DFT results

rev-vdW-DF2 gives SiF(CH3)3 on the (110) surface of tungsten a shortest adsorbate-to-substrate F–W bond distance of 2.35 angstrom, a r(C–Si) within the adsorbate of 1.86 angstrom and a r(Si–F) within the adsorbate of 1.68 angstrom.